Task: estimate the r²SCAN result for Hg1 Mo3 Nb3 [P4/nmm, #129].
Answer: density 10.42 g/cm³, energy above competing phases 88 meV/atom, cohesive energy 5.26 eV/atom and states at Fermi level 0.86 per eV per atom

Q: What does vdW-DF3-opt2 give for W7Te2S12 [Cm]?
A: The density is 7.95 g/cm³ and the energy above competing phases is 23 meV/atom.